## MgCd2Cl6, two-dimensional (2D) nanosheet
PBEsol+D3 results
electron affinity: 3.74 eV

## ordered Mg0.2Hg0.8Se (100) surface in I-4m2, no. 119, t_film = 4.3 Å
BEEF-vdW results
electron affinity: 4.47 eV

## Mn2TiSe4 in Cm, (010) surface, 7.0 Å film
HISS results
electron affinity: 4.34 eV

## CdI2, neutral Cd vacancy in a sheet, 36-atom cell
HSE results
electron affinity: 6.81 eV

## MgSnGe2O6 in R3, no. 146, two-dimensional (2D) nanosheet, 3-layer slab
HISS results
remark: doubtful
electron affinity: 2.46 eV

## Na4CdAs2 (11-20) surface in R-3m, no. 166, t_film = 7.7 Å
HSE results
electron affinity: 3.14 eV

## Cd3ZnS3Te (11-20) surface in P3m1, no. 156, t_film = 6.2 Å
HISS results
electron affinity: 3.44 eV

## Bi2Sb2S3Se3 in Pmc21, sheet, 1 layer
GGA-PBEsol results
remark: doubtful
electron affinity: 4.56 eV

## K2HgSeTe (100) surface in P21/m, no. 11, t_film = 15.9 Å
r²SCAN results
electron affinity: 2.74 eV

## ZrSe2I2, phosphorus-for-selenium substitution (site 1 of 2) in a sheet, substituted fraction x = 1/12
r²SCAN results
electron affinity: 5.05 eV

## Al4N2PAs (11-20) surface in P3m1, no. 156, t_film = 8.8 Å
HSE results
electron affinity: 3.42 eV

## BaZnP in C2/m, (110) surface, 11.7 Å film
r2SCAN+SOC results
electron affinity: 2.29 eV